Simulation summary

Q: What does transition-state theory on optB88-vdW//r2SCAN+rVV10 give for the reaction [C6H6N]* + MoO2Cl2 → Cl* + [C6H6N]MoO2Cl* at a full inhibitor layer of aniline (bound by aniline → C6H6N* + ½ H2; 4.0 per nm²) on Ru(0001) with O adatoms occupying 25% of the hcp hollow sites in a (2×2) array (1.76 nm² slab cell, gas phase at 10 Pa) (remark: not checked against measurements; from a constrained structure, not a true saddle; the product can fall back, so it assumes a further step that takes 1 s; with estimated vibrations)?
A: The log10 of the site-normalised net rate (s⁻¹) at 250 °C, parallel reactions not considered is -19.3, the log10 of the site-normalised net rate (s⁻¹) at 400 °C, parallel reactions not considered is -18.0 and the log10 of the site-normalised net rate (s⁻¹) at 550 °C, parallel reactions not considered is -17.1.